Calculated properties

CaAs2O6 (space group P-31m) was studied in r²SCAN+rVV10, where its volumetric mass density equals 4.64 g/cc, its decomposition energy (negative if stable) equals -84 meV/atom and its cohesive energy E_c equals 4.82 eV/atom.

Li2TiCl6 (space group P-31m) was studied in r²SCAN+rVV10, where its calculated energy band gap equals 2.07 eV.